Calculated properties

| compound | symmetry | case | functional | result |
|---|---|---|---|---|
| Cs2MgHgBr6 | Fm-3m, no. 225 | - | r2SCAN+rVV10 | volume 32 Å³/atom |
| AuSn3Sb6 | R-3m, no. 166 | wavelength: 633, thickness: 10 | PBEsol | yellowness b* 0.00; chroma C* 0.00; share of sunlight that a flat surface absorbs 10 %; transmittance of daylight through a film 10 nm thick 18 %; width of the hyperbolic range of photon energy 0.00 eV; contrast of the reflectance between polarisations at 633 nm 2 points |